[RPBE on r2SCAN geometries] C1 Mo1 in P-6m2, dissolved Ge, chemical potentials bounded by the elemental phases or spontaneous vacancy formation, competing compounds not considered (remark: not checked against measurements): equilibrium interstitial diffusion activation energy Q in the Mo-rich limit, measured from its lowest-energy site = 5.08 eV, equilibrium interstitial diffusion activation energy Q in the C-rich limit, measured from its lowest-energy site = 4.71 eV
[r2SCAN on HSE06 geometries] beta-Si3N4 in P6_3/m, Si-site Pd, charge -2, spin 1, about Cs symmetry, nucleus: N with 2 Si at 1.65 Å and 1 Pd at 2.06 Å, 2.06 Å from the atom with the most spin: ¹⁴N nuclear quadrupole coupling constant = -2.17 MHz, Voronoi spin population of the atom = 0.186 electrons
[r2SCAN+rVV10] one Cs atom on free-standing monolayer 1H-MoSe2 with a vacancy of one Mo and three of its Se neighbours (cut from the upper face) (remark: this method missed its lab check): E_b at the lowest-energy site, relative to the free atom (positive = bound) = 3.06 eV, transition-state energy for penetration relative to the free atom = 1.06 eV, energy at the most stable site relative to bulk Cs = -2.29 eV, E_f of the penetration transition state (μ_Cs = bulk Cs) = 1.83 eV, energy relative to an adatom on the pristine sheet at its deepest site = -1.23 eV, energy of the penetration transition state referenced to the adatom on the pristine sheet = 2.89 eV
[optB88-vdW//rev-vdW-DF2] elementary step *CH3OH → *CH2OH + *H on Ru(0001) in the presence of 1.9 adsorbed MeCp per nm², surface cell area 1.59 nm² (remark: the same calculation in rev-vdW-DF2 missed its lab check on clean surfaces' barriers; any barrier to entering the layer is left out): transition-state energy relative to the gas-phase reactant = 0.11 eV
[rev-vdW-DF2] pristine Al(111), ordered monolayer of the thiol C18H38S (R-SH → RS* + ½ H2, R = octadecyl), grafting density 3.63 molecules/nm², 1 per simulation cell (remark: not checked against measurements; a thicker slab binds a little more weakly): monolayer formation energy per molecule from the uncoated substrate and the vapor (negative values favorable) = -2.72 eV, areal reaction energy ΔE/A (uncoated surface and gas as reference, ΔE < 0 favorable) = -9.9 eV/nm²
[CCSD(T) with measured sublimation enthalpies and rev-vdW-DF2's formation energy of the solid] reaction Cu(P(CH3)3)(acac)(g) + 2.806 Al(CH3)3(g) → CuAl2(s) + 0.8056 Al(acac)(CH3)2(g) + P(CH3)3(g) + 0.4861 CH2CCHCCH(g) + 7/18 CO(g) + 119/24 CH4(g), acac: acetylacetonate: enthalpy change of the reaction at 298 K = -2.18 eV
[r2SCAN-D4/SMD//B3LYP-D4] cleavage of the Si–O bond by aqueous F⁻ in the Si(OSiH3)F2-OSiH3 cluster model of SiO2, with 2 extra explicit water molecules and 1 M etchant, via an associative route (remark: this method missed its lab check; no saddle was found, so a constrained structure stands in for it; in ωB97M-V/SMD it lies below a neighboring minimum, so is no barrier from that side): first transition-state free energy referenced to the reactants at infinite separation (silicon–fluorine bond formation, 25 °C) = 26.3 kJ mol⁻¹
[r2SCAN+rVV10] a shorted capacitor of polar (Pca21) HfO2 (001) between Mo(110) electrodes, 8 cation planes thick, bcc Mo strained to fit the film, abrupt single-domain model, polarization counted from cubic fluorite, with 1 O added for each outermost cation at its top interface, polarized toward the top interface (remark: the same calculation in HSE06 missed its lab check): electron SBH at the interface on the tail side of the polarization vector = 1.87 eV, electron barrier height for polarization directed toward the interface = 1.91 eV, hole barrier Φ_h at the interface with negative bound polarization charge = 3.08 eV, depth of the valence-band maximum below the electrode Fermi level (P toward the interface) = 3.04 eV
[DFT (r2SCAN)] amorphous In-Ga-Zn oxide (In:Ga:Zn = 5:1:3), O atom (bonded to 3 In and 1 Zn at 2.01 to 2.18 Å), defect-free, quenched sample 5 (remark: such values missed their lab check; a learned potential made the glass): nuclear quadrupole coupling constant C_Q of ¹⁷O = -1.78 MHz, asymmetry parameter of the nuclear quadrupole interaction = 0.38
[hybrid DFT (HSE06)] interstitial H near the interface of pseudomorphic Si on Si0.75Ge0.25(001), interface 1, 6.8 Å deep in Si, 2 bonded Si neighbours when charged +1, 1 when charged -1 (remark: one site in one model; its depth differs with its charge; this method missed its lab check): ε(+1/-1) − E_VBM, Si0.75Ge0.25 = 0.58 eV, E_CBM(Si0.75Ge0.25) − ε(+1/-1) = 0.43 eV, ε(+1/-1) − E_VBM, Si = 0.74 eV, E_C − E_t (+1/-1, Si) = 0.24 eV
[r2SCAN+rVV10] fluorinated (-111) surface of monoclinic HfO2 with 18.3 F atoms per nm², top Hf atom (originally bonded to 6 F; already out on the surface, 6.3 Å from its lattice site) carrying 2 dmae (the surface has 2 F fewer; dmae = 2-dimethylaminoethoxide), for a reconstructed variant of the surface, lateral cell area 1.31 nm² (remark: includes a rearrangement of the surface; the surface has many rebuilt forms, and lower ones may exist; the surface is metastable, as it has a lower form): QTAIM charge of the Hf atom = 2.73 e, Q_Bader(ligands, total) = -1.02 e, outward displacement of the Hf atom = -0.01 Å, shortest hafnium–surface bond length = 2.13 Å, N_b(Hf–surface), remaining = 2
[HSE06//r2SCAN+rVV10] (11-20) face of 4H-SiC, initially bare, after uptake of 1.9 I per square nanometre, removal of one surface atom as SiI(g), 1.07 nm² surface cell (remark: not checked against measurements; an upper bound): energy of removal at the most favourable site found, using surface ligands where any are needed = 8.50 eV